DFT results

rev-vdW-DF2 gives the transition state for diffusion of F into the Si-terminated ZrSi2(021) surface (axes c < a < b, the most weakly bound atom of an adsorbed layer of 9.8 F atoms/nm² (6 per cell), with the others left on the surface, between its most stable site up to 2.58 Å deep and that 2.58 to 5.16 Å deep) (remark: the saddle leads to a state with another adatom moved) a F height above the topmost atoms of the clean surface of -2.65 Å, a nearest-neighbor F–Si distance of 1.76 Å, a nearest-neighbor F–Zr distance of 2.31 Å, a distance from F to its nearest F neighbor in the adlayer of 3.71 Å and a net Bader charge of F of -0.99 e. rev-vdW-DF2 predicts that the transition state for diffusion of F into the Al-terminated γ-TiAl(110) surface (indices of the four-atom cell, the most weakly bound atom of an adsorbed layer of 4.4 F atoms/nm² (3 per cell), with the others left on the surface, between its most stable site on the surface and that up to 2.15 Å deep) (remark: the saddle leads to a state with another adatom moved) has a F height above the topmost atoms of the clean surface of -1.72 Å, a nearest-neighbor F–Al distance of 1.82 Å, a nearest-neighbor F–Ti distance of 1.96 Å, a distance from F to its nearest F neighbor in the adlayer of 2.36 Å and a net Bader charge of F of -0.96 e. rev-vdW-DF2 gives subsurface interstitial F under the N-terminated ε-TaN(101̄1) surface (1.2 F atoms/nm², most stable site up to 2.15 Å deep) (remark: metastable, as a structure with a displaced host atom lies lower) a F height above the topmost atoms of the clean surface of -2.64 Å, a nearest-neighbor F–Ta distance of 2.09 Å, a nearest-neighbor F–N distance of 2.31 Å and a net Bader charge of F of -0.76 e. rev-vdW-DF2 gives the transition state for diffusion of F into the Ru/Si-terminated CsCl-type RuSi(110) surface (1.4 F atoms/nm², between its most stable site on the surface and that up to 2.15 Å deep) (remark: the saddle leads to a state with a displaced host atom) a F height above the topmost atoms of the clean surface of -2.05 Å, a nearest-neighbor F–Si distance of 1.65 Å and a net Bader charge of F of -0.90 e.